First-principles data

A neutral Ca atom on In's site in In-adatom-stabilized clean InN(0001)-(2×2) surface (1.30 nm² supercell) was studied in RPBE//r²SCAN+rVV10 (remark: r2SCAN+rVV10 missed its lab check; includes a rearrangement of the surface; its electronic state is in doubt; the polar slab has an unscreened field; the reference's carrier lies at the surface, so it depends on that one's depth), where its layer-5-to-adatom-position segregation energy, negative if favored equals 1.27 eV, its adatom-bearing-site surface segregation energy relative to the fifth atomic layer (negative if favorable) equals -0.67 eV, its segregation energy E(threefold top-layer site) − E(atomic layer 5) equals -0.83 eV and its third-atomic-layer segregation energy referenced to the fifth atomic layer (negative if exothermic) equals -0.12 eV.